Computed values

The Zr_{Hf}–V_{O} center in ferroelectric orthorhombic HfO₂ (charge +1, spin 1/2, on the O site with 3 Hf at a mean 2.10 Å, about C1 symmetry, nucleus: Hf with 7 O at 2.04 to 2.26 Å, 6.43 Å from the atom with the most spin) was studied in DD-PBE0 on HSE06 geometries (remark: the electron may be partly the host's own; the isotropic part lacks core polarization), where its Hf-177 isotropic HFCC equals 15.6 MHz and its dipolar ¹⁷⁷Hf hyperfine coupling constant T (A∥ = a_iso + 2T) equals 0.56 MHz.